DFT results

crystal	case	functional	remark	C 1s BE (vs. E_vac of the adsorbate-free surface, one-point calibration to experiment) [eV]
α-cristobalite SiO2(101) with 4.9 single silanols per nm²	C atom (in C2H5S; bonded to 3 H and C) of the adsorbed product of the step OH* + EtSH → SEt* + H2O, coverage 0.61 per nm²	PBEsol ΔSCF on r2SCAN+rVV10 geometries	its lab check passed, but had no case like this; the product may have lower forms	290.38